DFT results

zinc-blende InP (space group F-43m), P on In's site, charge +1, spin 1/2, about C3v symmetry
functional: HSE06
remark: its structure isn't quite that of the measured centre
summed spin population Σρ(In): 0.14 electrons
summed spin population Σρ(P): 0.86 electrons

c-diindium trioxide, In-site Mg complexed with In-site Mo, q = +1, S = 1/2, 6-fold and 6-fold coordinated In sites with mean O–In distances of 2.18 and 2.19 Å, approximate C1 symmetry
functional: DD-PBE0 on HSE06 geometries
summed spin population Σρ(In): 0.03 electrons
summed spin population Σρ(Mg): 0.00 electrons
summed spin population Σρ(Mo): 0.81 electrons
summed spin population Σρ(O): 0.15 electrons